Simulation summary

We ran r2SCAN+rVV10 on BF$_3$ adsorbed on chlorinated m-HfO$_2$($\bar{1}$11) (2.3 nm⁻² terminal Cl, 6.9 nm⁻² bridging Cl) (adsorbed without dissociation, 0.76/nm²) and found that its nearest nonbonded approach of adsorbate B to surface Cl is 2.87 Å and its largest change in B-F bond length on adsorption is 0.011 Å.